Calculations on the point defect Mn_Ga in zinc-blende AsGa (charge -1, spin 5/2, about Td symmetry, nucleus: As with 3 Ga at 2.42 Å and 1 Mn at 2.51 Å, 2.51 Å from the atom with the most spin, mean of 4 alike) with PBEsol on HSE06 geometries yield a quadrupole coupling constant e²qQ/h of ⁷⁵As of -81.1 MHz and a N↑ − N↓ in the atom's Voronoi cell of 0.038 electrons.